DFT results

one absorbed water molecule (undissociated or split into a hydroxyl pair) in an amorphous oxide with cation ratio In:Ga:Zn = 3:1:2, mean over sites beside voids, Fermi level at the conduction band minimum, against water vapour; DD-PBE0 (remark: a learned potential made the glass; not checked against measurements, and a related check on crystals missed; without dispersion); formation energy (charge 0, as two hydroxyls): -0.99 eV; formation energy (charge 0, as a whole molecule): -0.32 eV
Al(CH3)2Cp adsorbed on Al-terminated γ-TiAl(110); r²SCAN+rVV10//rev-vdW-DF2 (remark: the same calculation in rev-vdW-DF2 missed its lab check; some starts fell apart, so it may be short-lived; the slab's lower magnetic state isn't used); formation energy (against Al(CH3)2Cp(g)): -1.29 eV; ΔE_f (vs. Al(s), CH₄(g), H₂(g)): 6.59 eV
nitrogen substituting for oxygen in amorphous indium zinc oxide with In:Zn = 1:2, O site, d(O–Zn) = 1.96, 2.03 Å and d(O–In) = 2.06, 2.46 Å in the defect-free cell, E_F = E_CBM, chemical potentials from ½N₂ and ½O₂; r²SCAN (remark: a learned potential made the glass; not checked against measurements, and a related check on crystals missed; a single hole may be bound too weakly; one site in one model); charged-state formation energy (q = 0): 4.45 eV
one added water molecule (whole or as two hydroxyls) in amorphous In-Ga oxide (In:Ga = 2:1), at a site beside a void where it rests at charge 0 as two hydroxyls, with O bonded to In at 2.12 Å, In at 2.27 Å, In at 2.50 Å, and O bonded to Ga at 1.99 Å, In at 2.12 Å, Fermi level at the conduction band minimum, against water vapour; HSE (remark: a learned potential made the glass; not checked against measurements, and a related check on crystals missed; without dispersion; one site in one model); charged-state formation energy (q = 0): -1.12 eV
V_O near the GeO₂/Ge(001) interface, depth 4.9 Å from interface 2 into amorphous GeO₂, site bonded to 2 Ge, E_F at VBM(Ge), relative to gas-phase O₂ molecules; r²SCAN (remark: one site in one model; not checked against measurements); ΔH_f (q = 0): 3.34 eV; ΔH_f (q = -1): 4.22 eV; ΔH_f (q = -2): 4.29 eV
AlH(N(CH₃)₃) surface species on Ru(0001); rev-vdW-DF2 (remark: this method missed its lab check); energy of formation from Al(s), CH₄(g), NH₃(g) and H₂(g): -0.37 eV
single Rh adatom on Rh(211) with O preadsorbed at 7.5 × 10¹⁴ atoms/cm², simulation cell of 1.07 nm² in the surface plane; rev-vdW-DF2 (remark: this method missed its lab check on clean surfaces); ΔE_f (reference: Rh(s)): 0.62 eV; coverage-induced change in adsorption energy from the clean surface (positive if weaker): 0.21 eV
F on O's site in amorphous In-Zn oxide (In:Zn = 1:5), at an O site originally bonded to Zn at 2.02 Å, Zn at 2.04 Å, Zn at 2.05 Å, In at 2.30 Å, Fermi level at the conduction band minimum, against ½F2 and ½O2; HSE (remark: a learned potential made the glass; not checked against measurements; one site in one model; the ion has left its site, so it's more like an interstitial near a neutral vacancy); charged-state formation energy (q = -1): 0.41 eV
O interstitial in amorphous In-Ga-Zn-O (In:Ga:Zn = 2:1:3), at a site where it rests at charge 0 as a peroxide ion, with O bonded to Zn at 1.95 Å, Zn at 2.13 Å, In at 2.24 Å, and O bonded to Zn at 2.02 Å, Ga at 2.16 Å, Zn at 2.47 Å, Fermi level at the conduction band minimum, against ½O2; HSE06 (relaxed in HSE06) (remark: a learned potential made the glass; not checked against measurements, and a related check on crystals missed; one site in one model; includes a lasting rearrangement of the glass); charged-state formation energy (q = -2): -0.38 eV
Si(CH3)2 adsorbed on W(110); r²SCAN+rVV10//rev-vdW-DF2 (remark: the same calculation in rev-vdW-DF2 missed its lab check); formation energy E_f with respect to gaseous CH₄, SiH₄ and H₂: -0.98 eV
one absorbed water molecule (undissociated or split into a hydroxyl pair) in an amorphous oxide with cation ratio In:Ga:Zn = 3:1:1, at a site beside a void where it rests at charge 0 as two hydroxyls, with O bonded to In at 2.15 Å, In at 2.18 Å, Zn at 2.24 Å, and O bonded to In at 2.12 Å, In at 2.29 Å, Fermi level at the conduction band minimum, against water vapour; r²SCAN (remark: a learned potential made the glass; not checked against measurements, and a related check on crystals missed; without dispersion; one site in one model); charged-state formation energy (q = 0): -1.37 eV
V_O near the SiO₂/4H-SiC(112̄0) interface, 4.7 Å into the amorphous SiO2 from interface 2, at a site bonded to 2 Si, Fermi level at the VBM of 4H-SiC, against O2 molecules; r²SCAN (remark: one site in one model; not converged with the cell's size; not checked against measurements); ΔH_f (q = +2): 4.77 eV